Simulation summary

When Ge3Ga3Sb3Se2S (space group P31m) is calculated with LDA (remark: doubtful: it relaxed to a cell whose proportions differ from the given one's by over 8%), the energy of formation is -0.23 eV per atom.
When LaYCu2Si2 (space group P-3m1) is calculated with HSE06, the energy of formation is -0.73 eV per atom.